First-principles data

crystal & space group & functional & DOS near E$_F$ (about ±0.4 eV) [states/eV per atom] \\
\hline
In$_4$AuPd & P4/mmm, tetragonal & r2SCAN-L & 0.374 \\